Ti2N (P42/mnm), anti-rutile-type structure, in tension along [100], other stresses relaxed by PBEsol (remark: the same calculation in r2SCAN missed its lab check) => ideal tensile strength (ITS, first local maximum in true stress) 30.8 GPa
ZnO (zinc oxide) (P6_3mc), wurtzite, [0001] tension at a fixed hydrostatic pressure of 4 GPa, other stress components relaxed, stress and strain relative to the hydrostatic state by RPBE (remark: not checked against measurements) => ideal tensile strength (ITS, first local maximum in true stress) 23.4 GPa, engineering strain corresponding to the ideal tensile strength 15.9 %